Computed values

Q: What does vdW-DF2 give for SiH3(NEt2) adsorbed on bare TiN(100) (molecular adsorption, coverage 0.86 nm⁻²)?
A: The shortest interfacial Si-N bond, adsorbate Si to substrate N is 1.78 Å.

Task: estimate the r²SCAN+rVV10 result for SiF4 adsorption on NH2- and H-covered Si(100)-2×1, one NH2 and one H per dimer, all NH2 on the same side of the row (molecular adsorption, coverage 0.85 nm⁻²).
Answer: shortest interfacial Si-N bond, adsorbate Si to substrate N 2.00 Å, shortest hydrogen bond donated by surface N-H groups, H···F distance 2.15 Å and largest Δr(Si–F) upon adsorption 0.055 Å

Task: estimate the RPBE result for clean ZrN(100) with adsorbed SiH4 (molecular adsorption, coverage 0.73 nm⁻²) (remark: the program warned about an electronic state).
Answer: shortest interfacial Si-N bond, adsorbate Si to substrate N 1.77 Å